Calculated properties

Calculations on a Zn monomer at a close-packed step on Ir(100) with RPBE (remark: the same calculation in r2SCAN+rVV10 missed its lab check on metal adatoms) yield a step-foot adsorption energy, E_ads = E(slab+atom) − E(slab) − E(atom) of -2.130 eV. Calculations on a Sb monomer at a close-packed step on Al(100) with RPBE (remark: not checked against measurements) yield a step-foot adsorption energy, E_ads = E(slab+atom) − E(slab) − E(atom) of -3.036 eV. With r2SCAN+rVV10, we obtain for an isolated Mn adatom at the A step of stepped Cu(111) (square microfacet) (remark: this method missed its lab check on metal adatoms) a step-foot adsorption energy, E_ads = E(slab+atom) − E(slab) − E(atom) of -3.351 eV. With RPBE, we obtain for a Cr monomer at a close-packed step on Pt(100) (remark: the same calculation in r2SCAN+rVV10 missed its lab check on metal adatoms) a step-foot adsorption energy, E_ads = E(slab+atom) − E(slab) − E(atom) of -3.953 eV. With GGA-PBEsol, we obtain for a single In adatom at an A step (with a square microfacet) of Os(0001) (remark: the same calculation in r2SCAN+rVV10 missed its lab check on metal adatoms) a step-foot adsorption energy, E_ads = E(slab+atom) − E(slab) − E(atom) of -4.541 eV. Calculations on isolated Au(ads) at step B (triangular microfacet) of Hf(0001) with r2SCAN+rVV10 (remark: this method missed its lab check on metal adatoms; the slab's magnetism may be an artefact) yield a step-foot adsorption energy, E_ads = E(slab+atom) − E(slab) − E(atom) of -5.245 eV. With GGA-PBEsol, we obtain for a Sn monomer at a close-packed step on Ag(100) (remark: the same calculation in r2SCAN+rVV10 missed its lab check on metal adatoms) a step-foot adsorption energy, E_ads = E(slab+atom) − E(slab) − E(atom) of -3.995 eV. With r2SCAN+rVV10, we obtain for a single In adatom at a close-packed step of Au(100) (remark: this method missed its lab check on metal adatoms) a step-foot adsorption energy, E_ads = E(slab+atom) − E(slab) − E(atom) of -3.635 eV. Calculations on a Ni monomer at a close-packed step on Ta(110) with r2SCAN+rVV10 (remark: this method missed its lab check on metal adatoms; the slab's magnetism may be an artefact) yield a step-foot adsorption energy, E_ads = E(slab+atom) − E(slab) − E(atom) of -5.418 eV. With r2SCAN+rVV10, we obtain for a single Fe adatom at an A step (with a square microfacet) of Co(0001) (remark: this method missed its lab check on metal adatoms) a step-foot adsorption energy, E_ads = E(slab+atom) − E(slab) − E(atom) of -4.647 eV. Calculations on an isolated Sn adatom at the A step of stepped Ru(0001) (square microfacet) with RPBE (remark: the same calculation in r2SCAN+rVV10 missed its lab check on metal adatoms) yield a step-foot adsorption energy, E_ads = E(slab+atom) − E(slab) − E(atom) of -4.766 eV. Calculations on isolated Pd(ads) at step B (triangular microfacet) of Zn(0001) with GGA-PBEsol (remark: the same calculation in r2SCAN+rVV10 missed its lab check on metal adatoms; the adatom is metastable, as it's lower once it enters or rearranges the surface) yield a step-foot adsorption energy, E_ads = E(slab+atom) − E(slab) − E(atom) of -4.584 eV. Calculations on a single Au adatom at a close-packed step of Nb(110) with GGA-PBEsol (remark: the same calculation in r2SCAN+rVV10 missed its lab check on metal adatoms) yield a step-foot adsorption energy, E_ads = E(slab+atom) − E(slab) − E(atom) of -4.788 eV. With RPBE, we obtain for a Rh monomer at a close-packed step on V(110) (remark: the same calculation in r2SCAN+rVV10 missed its lab check on metal adatoms; the adatom is metastable, as it's lower once it enters or rearranges the surface; the program warned about an electronic state) a step-foot adsorption energy, E_ads = E(slab+atom) − E(slab) − E(atom) of -6.328 eV. With GGA-PBEsol, we obtain for an isolated Sb adatom at the A step of stepped Rh(111) (square microfacet) (remark: not checked against measurements) a step-foot adsorption energy, E_ads = E(slab+atom) − E(slab) − E(atom) of -6.040 eV. Calculations on isolated Au(ads) at step B (triangular microfacet) of Zr(0001) with r2SCAN+rVV10 (remark: this method missed its lab check on metal adatoms; the slab's magnetism may be an artefact) yield a step-foot adsorption energy, E_ads = E(slab+atom) − E(slab) − E(atom) of -5.084 eV.